Computed values

Compound  Symmetry  Case  Method  Remark  Result
AlSe  P6₃mc, No. 186  T = 300 K  r²SCAN+rVV10  -  frequency at which the normalised accumulated lattice thermal conductivity for 100 nm crystallites reaches 50% 86 cm-1; frequency at which the normalised accumulated lattice thermal conductivity for 100 nm crystallites reaches 90% 121 cm-1
wurtzite-derived Mg₂SbN₃  Cmc2₁, No. 36  -  r2SCAN meta-GGA  -  largest longitudinal component of the piezoelectric stress tensor in any direction 1.39 C/m2; longitudinal piezoelectric d constant maximised over direction 10.9 pC/N; maximum shear piezoelectric coefficient d 12.9 pC/N; unsigned hydrostatic piezo coefficient dh 1.6 pC/N; highest longitudinal piezoelectric coefficient g 97.1 mV m/N; highest electromechanical coupling constant K² (thickness mode) 9.7 %
Hg₂SnSe₄  I4̄, No. 82  -  r²SCAN+rVV10 and r²SCAN  -  largest longitudinal component of the piezoelectric stress tensor in any direction 0.47 C/m2; longitudinal piezoelectric d constant maximised over direction 10.7 pC/N; maximum shear piezoelectric coefficient d 19.6 pC/N; unsigned hydrostatic piezo coefficient dh 0.0 pC/N; highest longitudinal piezoelectric coefficient g 67.2 mV m/N; highest electromechanical coupling constant K² (thickness mode) 2.1 %
Mg₂ZnO₃  P3̄m1, No. 164  inner-shell 2p electrons of Zn atoms, reference: zinc, in space group 194  r2SCAN meta-GGA  -  core-level binding energy referenced to the VBM 1019.82 eV; BE shift -1.98 eV; ΔBE (initial-state contribution) -4.38 eV; core-level shift due to final-state effects 2.40 eV
PdTiF₆  R3̄, No. 148  -  r2SCAN meta-GGA  -  maximum phonon wavenumber 700 cm-1; highest Γ-point LO phonon wavenumber 700 cm-1; arithmetic mean of the phonon frequencies 286 cm-1; equivalent Debye temperature for the first phonon frequency moment 549 K; largest phonon band gap 109 cm-1; zero-point energy 53.2 meV atom⁻¹
AgCuZnSiTe₄  I4̄, No. 82  -  r²SCAN+rVV10 and r²SCAN  signs depend on the cell's orientation  piezoelectric stress coefficient e14 -0.02 C/m2; piezoelectric stress coefficient e15 -0.02 C/m2; piezoelectric stress coefficient e31 -0.02 C/m2; piezoelectric stress coefficient e36 -0.05 C/m2
La₃FeO₆  Cmc2₁, No. 36  -  r²SCAN+U  -  rms vibrational amplitude of lanthanum along a single axis at T = 0 K 0.033 Å; rms vibrational amplitude of iron along a single axis at T = 0 K 0.040 Å; rms vibrational amplitude of oxygen along a single axis at T = 0 K 0.060 Å
RbAlF₄  P4/mbm, No. 127  -  HSE06 hybrid DFT  -  ion-clamped dielectric constant 1.99; n 1.41; birefringence 0.012; normal-incidence reflectivity from ε∞ 0.029; optical polarizability 4.88 Å³ per formula unit